Hf₂Ni₂Si₃Zr (C2/m, No. 12)
functional: DFT (r2SCAN)
cell parameter a: 9.841 angstrom
b-axis lattice constant: 3.834 angstrom
c: 12.91 angstrom
β (conventional cell): 90.06 deg

Ag₂CuSe₄Sn (I4̄, No. 82), neutral Agᵢ center, 32-atom supercell
functional: DFT-PBEsol
N(E) within ~0.4 eV of EF: 0.442 states/eV per atom

CoIn₂, (101) film, approx. thickness 8 Å, Fe instead of the outermost Co
functional: hybrid DFT (HSE06)
spin polarization P close to the Fermi level: 6.79 %
maximum local spin moment: 2.901 Bohr magnetons

Cu2SiS3 (Cmc21), Sb substituting for Cu, 1 in 12
functional: MACE-MPA-0 (machine-learned potential)
ΔE_sub: 2.36 eV

Cd4GeSe6 (Cc), In substituting for Cd (site 2 of 4), 1 in 16
functional: DFT-PBEsol
ΔE_sub: 0.49 eV

Cl₆CsLiTe(112̄0) surface (P312, No. 149), slab thickness = 6.6 Å
functional: hybrid DFT (HSE06)
computed direct gap Eg,dir: 2.694 eV

S₇Ta₂TeW₂ (P1, No. 1), Sc_{Ta} center (4-fold site), 1 in every 4 substituted
functional: DFT (LDA)
N(E) within ~0.4 eV of EF: 0.466 states/eV per atom

rock-salt HfC (Fm-3m), Pd substituting for Hf, 25% Pd
functional: DFT-PBEsol
N(E) within ~0.4 eV of EF: 0.511 states/eV per atom